Calculated properties

At the phonons alone in r2SCAN, at 300 K level, Na<sub>2</sub>PtH<sub>2</sub> (Immm) shows an electron λ<sub>mfp</sub> (300 K, r2SCAN) of 33.8 nm.
According to phonons alone in r2SCAN, at 300 K, LaNiGe<sub>2</sub>Si (I4mm) has an electron λ<sub>mfp</sub> (300 K, r2SCAN) of 14.6 nm.
At the phonons alone in r2SCAN, at 300 K level, lanthanum hexaboride (Pm-3m) shows an electron λ<sub>mfp</sub> (300 K, r2SCAN) of 24.2 nm.
According to phonons alone in r2SCAN, at 300 K, Li<sub>5</sub>Sb (P6/mmm) has an electron λ<sub>mfp</sub> (300 K, r2SCAN) of 22.5 nm.
According to phonons alone in r2SCAN, at 300 K, Li<sub>3</sub>Sn (Fm-3m) has an electron λ<sub>mfp</sub> (300 K, r2SCAN) of 9.3 nm.
According to phonons alone in r2SCAN, at 300 K, CrB-type yttrium monosilicide has an electron λ<sub>mfp</sub> (300 K, r2SCAN) of 8.3 nm.
At the phonons alone in r2SCAN, at 300 K level, LiGa<sub>2</sub>Al<sub>2</sub> (I4/mmm) shows an electron λ<sub>mfp</sub> (300 K, r2SCAN) of 11.2 nm.
According to phonons alone in r2SCAN, at 300 K, Si7As (P-43m) has an electron λ<sub>mfp</sub> (300 K, r2SCAN) of 7.3 nm.
At the phonons alone in r2SCAN, at 300 K level, NaGa4 (I4/mmm) shows an electron λ<sub>mfp</sub> (300 K, r2SCAN) of 13.8 nm.
At the phonons alone in r2SCAN, at 300 K level, Ni<sub>3</sub>Zn<sub>5</sub> (P4/mmm) shows an electron λ<sub>mfp</sub> (300 K, r2SCAN) of 15.4 nm.
At the phonons alone in r2SCAN, at 300 K level, CoSn-type PtTl shows an electron λ<sub>mfp</sub> (300 K, r2SCAN) of 11.2 nm.
At the phonons alone in r2SCAN, at 300 K level, LaPd2In (P63/mmc) shows an electron λ<sub>mfp</sub> (300 K, r2SCAN) of 7.3 nm.
According to phonons alone in r2SCAN, at 300 K, Na3BaSrN (R3m) has an electron λ<sub>mfp</sub> (300 K, r2SCAN) of 21.3 nm.
According to phonons alone in r2SCAN, at 300 K, Lu2RhIr (Fm-3m) has an electron λ<sub>mfp</sub> (300 K, r2SCAN) of 50.0 nm.
According to phonons alone in r2SCAN, at 300 K, CaCu5-type SrCu<sub>5</sub> has an electron λ<sub>mfp</sub> (300 K, r2SCAN) of 12.3 nm.
According to phonons alone in r2SCAN, at 300 K, CaGaGe (P6<sub>3</sub>/mmc) has an electron λ<sub>mfp</sub> (300 K, r2SCAN) of 6.5 nm.
According to phonons alone in r2SCAN, at 300 K, Zr2TlC (P63/mmc) has an electron λ<sub>mfp</sub> (300 K, r2SCAN) of 14.7 nm.
According to phonons alone in r2SCAN, at 300 K, BaAl<sub>2</sub>Si<sub>2</sub> (I4/mmm) has an electron λ<sub>mfp</sub> (300 K, r2SCAN) of 12.2 nm.
According to phonons alone in r2SCAN, at 300 K, Li<sub>2</sub>MgHg (Fm-3m) has an electron λ<sub>mfp</sub> (300 K, r2SCAN) of 10.0 nm.
According to phonons alone in r2SCAN, at 300 K, PdTe2 (P-3m1) has an electron λ<sub>mfp</sub> (300 K, r2SCAN) of 6.9 nm.
At the phonons alone in r2SCAN, at 300 K level, ZrZnInAl (Pmmm) shows an electron λ<sub>mfp</sub> (300 K, r2SCAN) of 21.7 nm.
According to phonons alone in r2SCAN, at 300 K, SrPd<sub>2</sub>Ag<sub>3</sub> (P6/mmm) has an electron λ<sub>mfp</sub> (300 K, r2SCAN) of 23.6 nm.
At the phonons alone in r2SCAN, at 300 K level, NaSr3N (P63/mmc) shows an electron λ<sub>mfp</sub> (300 K, r2SCAN) of 16.9 nm.
At the phonons alone in r2SCAN, at 300 K level, MgAg<sub>2</sub>In (Fm-3m) shows an electron λ<sub>mfp</sub> (300 K, r2SCAN) of 21.7 nm.
At the phonons alone in r2SCAN, at 300 K level, Mg<sub>2</sub>NiPdSb<sub>2</sub> (R3m) shows an electron λ<sub>mfp</sub> (300 K, r2SCAN) of 11.1 nm.
According to phonons alone in r2SCAN, at 300 K, Th3NiGa2Al3 (P-62m) has an electron λ<sub>mfp</sub> (300 K, r2SCAN) of 3.6 nm.
At the phonons alone in r2SCAN, at 300 K level, CaPd<sub>3</sub>Tl<sub>2</sub> (P6mm) shows an electron λ<sub>mfp</sub> (300 K, r2SCAN) of 21.8 nm.
According to phonons alone in r2SCAN, at 300 K, TiBeSi (P-6m2) has an electron λ<sub>mfp</sub> (300 K, r2SCAN) of 18.4 nm.
At the phonons alone in r2SCAN, at 300 K level, Pt<sub>2</sub>CdZn (P4/mmm) shows an electron λ<sub>mfp</sub> (300 K, r2SCAN) of 35.8 nm.
At the phonons alone in r2SCAN, at 300 K level, L21 Ni<sub>2</sub>ZrAl shows an electron λ<sub>mfp</sub> (300 K, r2SCAN) of 2.0 nm.
At the phonons alone in r2SCAN, at 300 K level, Sc<sub>3</sub>SnB (Pm-3m) shows an electron λ<sub>mfp</sub> (300 K, r2SCAN) of 12.6 nm.
At the phonons alone in r2SCAN, at 300 K level, cubic Laves phase yttrium dialuminide shows an electron λ<sub>mfp</sub> (300 K, r2SCAN) of 7.6 nm.